DFT results

the reaction Rh(CH2CHCHCH2)(Cp)* + O* → Rh(cyclo[CCHCHCHCH])(CH2CHCHCH2)* + OH* on Rh(211) precovered with 7.9 O per nm², 1.78 nm² cell
functional: RPBE//rev-vdW-DF2
remark: the layer rearranges into a higher form than its reference, and a lower one may exist; the barrier may be too high, as the path starts above the reactants' lowest state; the surface itself rearranges
Ea relative to separately adsorbed reactants: 1.88 eV

reaction IrCp(CO)2* + O* → IrCp(CO)* + CO2* on Ir(111) precovered with 5.0 O per nm², surface cell area 1.61 nm²
functional: RPBE//rev-vdW-DF2
remark: an adsorbate's ring lies on the surface, and has nearly left its metal
Ea relative to separately adsorbed reactants: 1.59 eV